First-principles data

Within DFT-r2SCAN, Cs$_{2}$SF$_{4}$Cl$_{2}$ in I4/m, no. 87 is found to have a volume of 28.2 A^3/atom.
Within r2SCAN+D3(BJ), ordered Cs$_{0.5}$K$_{0.5}$AgO$_{2}$ in C2, no. 5 (-1% biaxial strain in the (001) plane) is found to have a volume of 21.8 A^3/atom.